First-principles data

We ran PET-OMat-S (machine-learned potential) on MgPb4S2Se3 [No. 160] and found that its Hill-averaged shear modulus GH is 22.80 GPa, its Hill Young's modulus EH is 59.04 GPa, its C11 is 71.92 GPa, its C12 is 32.49 GPa, its C13 is 37.38 GPa and its C33 is 73.46 GPa.
We ran r2SCAN0 on Ag substituting for Ca (site 2 of 2) in two-layer pseudowollastonite (CaSiO3) [C2/c] (1 in 6) (remark: doubtful) and found that its computed largest eigenvalue gap in the neighborhood of the Fermi level is 3.630 eV.
When ordered CuAlTe0.5Se0.5S [No. 1] is calculated with DFT-HSE06, the computed energy gap is 2.33 eV.
We ran MACE-MPA-0 (machine-learned potential) on the (101) surface of Rh3Si [I4/mcm] (6.5 Å film) and found that its specific surface energy is 1.96 J/m^2.
When MgP2 (magnesium phosphide) [No. 33] is calculated with vdW-DF-cx (remark: doubtful: it includes the strain energy of another functional's geometry), the formation energy is -0.34 eV/atom.
Measurements on Cu2O (Pn-3m) find a band gap of 2.0 eV (cuprite). We ran OFR2 on cuprite Cu2O and found that its computed largest eigenvalue gap in the neighborhood of the Fermi level is 0.607 eV and its computed gap between the highest occupied and lowest unoccupied levels is 0.607 eV.
We ran DFT-r2SCAN on a (110) film of VPd2Cu (about 8 Å thick, with Ni for the outermost Cu) (remark: doubtful) and found that its density of states within about 0.2 eV of the Fermi energy is 0.804 states/eV per atom, its spin polarisation near the Fermi level is -4.45 % and its largest on-site spin moment is 2.204 μ_B.
We ran r2SCAN+D3(BJ) on Hf2TaMoSi2 (hafnium tantalum molybdenum silicide) [No. 26] and found that its density of states within about 0.4 eV of the Fermi energy is 0.267 states/eV per atom.
We ran r2SCAN+SOC on a (110)-oriented surface of Fr-Bi compound Fr3Bi [No. 225] (13.3 Å thick film) (remark: doubtful) and found that its density of states within about 0.2 eV of the Fermi energy is 0.524 states/eV per atom.
We ran mBEEF on a Br-on-S substitution (site 2 of 8) in MoVSn2S8 (molybdenum vanadium tin sulfide) [No. 156] (1 out of 32) and found that its density of states within about 0.4 eV of the Fermi energy is 0.184 states/eV per atom, its net spin magnetic moment per cell is 4.455 μ_B and its largest on-site spin moment is 1.485 μ_B.
We ran OFR2 on AgRa2ReS5O [No. 107] and found that its density of states within about 0.4 eV of the Fermi energy is 0.637 states/eV per atom and its enthalpy of mixing ΔH_mix from the Fm-3m end members AgRa2ReO6 and AgRa2ReS6 is -14.52 meV/atom.
When Sc6C2Bi3 [I4/mmm] is calculated with DFT-PBEsol, the bulk modulus K is 78 GPa.
We ran rVV10 on a sheet of PdNb2S4Se2 [C2/m] (2 layers) and found that its workfunction is 5.48 eV.
We ran DFT-r2SCAN on a Lu-on-Ta substitution in Zn3Ta2O8 (zinc tantalum oxide) [No. 15] (1 out of 4) and found that its net spin magnetic moment per cell is 2 μ_B and its largest on-site spin moment is 0.651 μ_B.
When a (100)-oriented surface of Hf2NiSi2 (hafnium nickel silicide) [No. 127] (9.2 Å thick film) is calculated with mBEEF, the computed energy gap is 0.00 eV.
When the neutral Sb vacancy (site 1 of 2) in B2PSb [No. 160] (32-atom supercell, elemental reference states) is calculated with DFT-HSE06 (remark: doubtful: it includes the strain energy of another functional's geometry), the ΔEf is 4.56 eV.
When Ca2TeCl2 (11-20) [No. 164] (9.0 Å thick film) is calculated with DFT (LDA), the E_vac − E_VBM is 4.93 eV.
When ordered In0.2Ga0.4Al0.4N [No. 107] is calculated with DFT (LDA) (remark: doubtful: the gap is so narrow that the bands may be inverted), the hole effective mass (harmonic mean over directions) is 0.474 m0.
When the Fe-Ni compound Fe2Ni3 [No. 12] is calculated with DFT-HSE06, the mean atomic volume is 11.6 Å³/atom.
We ran r2SCAN+rVV10 on a Cr-on-Nb substitution in ZrNbTe4 (zirconium niobium telluride) [No. 164] (1 out of 4) (remark: doubtful) and found that its substitutional energy is 0.35 eV.
We ran DFT-PBEsol on a (100)-oriented surface of CaZn2GaSi (calcium zinc gallium silicide) [No. 119] (8.0 Å thick film) and found that its specific surface energy is 0.90 J/m^2.
We ran HSE12 on a (100)-oriented surface of La-Pd-Au-Sn compound LaPdAuSn2 [No. 129] (4.6 Å thick film) and found that its computed energy gap is 0.00 eV.
We ran DFT-HSE06 on a neutral C-on-Al antisite (4-fold site) in GdAl3C3 [P63/mmc] (42-atom cell) and found that its density of states within about 0.4 eV of the Fermi energy is 0.057 states/eV per atom, its spin polarisation near the Fermi level is 36.89 %, its net spin magnetic moment per cell is 42.88 μ_B and its largest on-site spin moment is 7.047 μ_B.
When the (100) surface of KPdH [Cmcm] (8.2 Å film) is calculated with r2SCAN+SOC, the computed energy gap is 0.72 eV.